Calculations on cubic GeV₇ [Pm-3] with r2SCAN yield a resistivity rise at 300 K of 0.39 % per K, a resistivity at 77 K of 9.3 μΩ cm, a resistivity of 8nm wire along best of three axes at 300 K of 110 μΩ cm, a current weighted mean free path at 300 K of 1.7 nm, a Drude lifetime at 300 K of 6.8 fs and an electronic thermal conductivity by Wiedemann Franz at 300 K of 8.0 W/(m K).

Calculations on tetragonal Ag₆NbS₈Ta [P-4m2] with r²SCAN+rVV10 and r²SCAN yield a largest longitudinal e of 0.03 C/m², a largest longitudinal d of 2.8 pC/N, a largest shear d of 4.9 pC/N, a size of hydrostatic d of 0.0 pC/N, a largest longitudinal g of 62.3 mV m/N and a largest thickness coupling k2 of 0.1 %.

Calculations on mullite-type Bi₂Fe₄O₉ (absolute temperature 600 K) with r²SCAN+U yield a cubic forces at classical thermal displacements percent of harmonic of 24, a four phonon percent of heat carrying phonons scattering of 23 and a tunnelling percent of conductivity of 32.

With r2SCAN, we obtain for tetragonal AgAlCd₂O₄ [I-42m] a mean electronic permittivity of 4.69.